{"compound": "ReFeB2", "space_group": "Amm2", "method": "DFT (r2SCAN)", "remark": "without LO-TO splitting", "highest optical phonon frequency at Γ [cm⁻¹]": 741}
{"compound": "CdHg2Zn2Se5", "space_group": "R3m", "system": "+3.6% biaxial strain in the (0001) plane, other dimensions held", "method": "DFT (PBEsol)", "remark": "without LO-TO splitting", "highest optical phonon frequency at Γ [cm⁻¹]": 205}
{"compound": "Cs3RbS2", "space_group": "P-4m2", "system": "at 1 GPa", "method": "DFT (r2SCAN)", "remark": "without LO-TO splitting", "highest optical phonon frequency at Γ [cm⁻¹]": 189}
{"compound": "In2AlAsSb2", "space_group": "P3m1", "system": "-1% biaxial strain in the (0001) plane", "method": "DFT (r2SCAN)", "remark": "without LO-TO splitting", "highest optical phonon frequency at Γ [cm⁻¹]": 345}
{"compound": "Pb2AlTaO6", "space_group": "Fm-3m", "system": "at 1.5 GPa", "method": "DFT (r2SCAN)", "remark": "without LO-TO splitting", "highest optical phonon frequency at Γ [cm⁻¹]": 845}
{"compound": "MgHg2Te3", "space_group": "Cmc21", "method": "PET-OMAD-S (machine-learned potential)", "remark": "without LO-TO splitting", "highest optical phonon frequency at Γ [cm⁻¹]": 241}
{"compound": "Gd3GaO", "space_group": "Pm-3m", "system": "-3.6% uniaxial strain along [001]", "method": "DFT (r2SCAN)", "remark": "not the ground state; without LO-TO splitting", "highest optical phonon frequency at Γ [cm⁻¹]": 435}
{"compound": "ordered CdS0.75Se0.25", "space_group": "I4/mmm", "system": "+2% uniaxial strain along [100], other dimensions held", "method": "MACE-MPA-0 (machine-learned potential)", "remark": "without LO-TO splitting", "highest optical phonon frequency at Γ [cm⁻¹]": 229}
{"compound": "Hf3Cu2", "space_group": "I4/mmm", "system": "at 4 GPa", "method": "DFT (PBEsol)", "remark": "without LO-TO splitting", "highest optical phonon frequency at Γ [cm⁻¹]": 197}
{"compound": "V2CSe2", "space_group": "R-3m", "system": "on the lattice of Nb2CSe2", "method": "rVV10", "remark": "without LO-TO splitting", "highest optical phonon frequency at Γ [cm⁻¹]": 467}
{"compound": "NbRhCu4", "space_group": "F-43m", "system": "at 9 GPa", "method": "HSE12", "remark": "without LO-TO splitting", "highest optical phonon frequency at Γ [cm⁻¹]": 410}
{"compound": "SnSiGe2", "space_group": "Pm", "system": "+1% uniaxial strain along [010]", "method": "DFT (PBEsol)", "remark": "without LO-TO splitting", "highest optical phonon frequency at Γ [cm⁻¹]": 374}